Computed values

r2SCAN shifted to the HSE06 gap run on half-Heusler ScAuSn (space group F-43m) finished: direct absorption at 589 nm = 43 per μm, efficiency of an ideal solar cell 0.5 μm thick by direct absorption = 1.3 %
r2SCAN+rVV10 shifted to the HSE06 gap run on FrTlCl3 (space group Fm-3m) finished: direct absorption at 589 nm = 0.00 per μm, efficiency of an ideal solar cell 0.5 μm thick by direct absorption = 11.9 %
r2SCAN shifted to the HSE06 gap+SOC run on Cs4PbSn3Cl12 (space group Im-3m) finished: direct absorption at 589 nm = 6.3 per μm, efficiency of an ideal solar cell 0.5 μm thick by direct absorption = 23.6 %
r2SCAN+U shifted to the HSE06 gap run on Ba4CeV3O12 (space group Im-3m) finished: direct absorption at 589 nm = 0.00 per μm, efficiency of an ideal solar cell 0.5 μm thick by direct absorption = 13.1 %
r2SCAN+rVV10 shifted to the HSE06 gap run on Y2MgSe4 (space group Fd-3m) finished: direct absorption at 589 nm = 0.00 per μm, efficiency of an ideal solar cell 0.5 μm thick by direct absorption = 4.7 %
r2SCAN shifted to the HSE06 gap run on HgSc2S4 (space group Fd-3m) finished: direct absorption at 589 nm = 3.1 per μm, efficiency of an ideal solar cell 0.5 μm thick by direct absorption = 30.7 %
r2SCAN+rVV10 shifted to the HSE06 gap run on (NH4)2PtBr6 (space group Fm-3m) finished: direct absorption at 589 nm = 0.00 per μm, efficiency of an ideal solar cell 0.5 μm thick by direct absorption = 8.6 %
r2SCAN shifted to the HSE06 gap run on La2Pd2O7 (space group Fd-3m) finished: direct absorption at 589 nm = 0.00 per μm, efficiency of an ideal solar cell 0.5 μm thick by direct absorption = 7.1 %
r2SCAN shifted to the HSE06 gap run on MgTiRhGa (space group F-43m) finished: direct absorption at 589 nm = 50 per μm, efficiency of an ideal solar cell 0.5 μm thick by direct absorption = 13.6 %
r2SCAN shifted to the HSE06 gap+SOC run on Ca3BiI3 (space group Pm-3m) finished: direct absorption at 589 nm = 6.7 per μm, efficiency of an ideal solar cell 0.5 μm thick by direct absorption = 30.8 %
r2SCAN+U shifted to the HSE06 gap run on Rb2FeNpO6 (space group Fm-3m) finished: direct absorption at 589 nm = 0.00 per μm, efficiency of an ideal solar cell 0.5 μm thick by direct absorption = 4.6 %
r2SCAN+rVV10 shifted to the HSE06 gap run on K2Sn2S3 (space group I213) finished: direct absorption at 589 nm = 11 per μm, efficiency of an ideal solar cell 0.5 μm thick by direct absorption = 28.3 %
r2SCAN+U shifted to the HSE06 gap run on LaCu3Co4O12 (space group Im-3) finished: direct absorption at 589 nm = 0.00 per μm, efficiency of an ideal solar cell 0.5 μm thick by direct absorption = 17.7 %
r2SCAN shifted to the HSE06 gap run on Tl2Pt2O7 (space group Fd-3m) finished: direct absorption at 589 nm = 0.0069 per μm, efficiency of an ideal solar cell 0.5 μm thick by direct absorption = 4.4 %
r2SCAN shifted to the HSE06 gap+SOC run on Fr2LiBiI6 (space group Fm-3m) finished: direct absorption at 589 nm = 0.90 per μm, efficiency of an ideal solar cell 0.5 μm thick by direct absorption = 19.4 %
r2SCAN shifted to the HSE06 gap run on K4PbPu3O12 (space group Im-3m) finished: direct absorption at 589 nm = 0.00 per μm, efficiency of an ideal solar cell 0.5 μm thick by direct absorption = 15.6 %
r2SCAN shifted to the HSE06 gap+SOC run on PaCu4Ag (space group F-43m) finished: direct absorption at 589 nm = 75 per μm, efficiency of an ideal solar cell 0.5 μm thick by direct absorption = 7.2 %
r2SCAN shifted to the HSE06 gap+SOC run on La3Ag3Bi4 (space group I-43d) finished: direct absorption at 589 nm = 57 per μm, efficiency of an ideal solar cell 0.5 μm thick by direct absorption = 13.1 %
r2SCAN shifted to the HSE06 gap run on LiCa2CuH6 (space group Fm-3m) finished: direct absorption at 589 nm = 4.1 per μm, efficiency of an ideal solar cell 0.5 μm thick by direct absorption = 13.9 %
r2SCAN+rVV10 shifted to the HSE06 gap run on NaPuCl6 (space group Fm-3m) finished: direct absorption at 589 nm = 1.2 per μm, efficiency of an ideal solar cell 0.5 μm thick by direct absorption = 19.8 %
r2SCAN+rVV10 shifted to the HSE06 gap run on Sr4GeAs4 (space group P-43n) finished: direct absorption at 589 nm = 9.6 per μm, efficiency of an ideal solar cell 0.5 μm thick by direct absorption = 22.0 %
r2SCAN+U shifted to the HSE06 gap run on Ra2UHfO6 (space group Fm-3m) finished: direct absorption at 589 nm = 0.00 per μm, efficiency of an ideal solar cell 0.5 μm thick by direct absorption = 6.3 %
r2SCAN shifted to the HSE06 gap run on CeRhTe (space group F-43m) finished: direct absorption at 589 nm = 13 per μm, efficiency of an ideal solar cell 0.5 μm thick by direct absorption = 24.9 %
r2SCAN shifted to the HSE06 gap run on pyrite-type iron diselenide finished: direct absorption at 589 nm = 1.4 per μm, efficiency of an ideal solar cell 0.5 μm thick by direct absorption = 24.5 %